B3LYP gives the (110) surface of Cd2V2O7 [C2/m] (5.5 Å thick film) a CBM depth below vacuum of 4.1 eV. GGA-PBEsol gives the (010) surface of ordered Sc0.75Al0.25N [C2/m] (7.7 Å thick film) a CBM depth below vacuum of 2.9 eV. GGA-PBE gives the (11-20) surface of Pb3SSe2 [P-3m1] (4.3 Å thick film) a CBM depth below vacuum of 3.2 eV. PBE0@PBE predicts that a sheet of Bi3SbTe6 has a CBM depth below vacuum of 4.1 eV.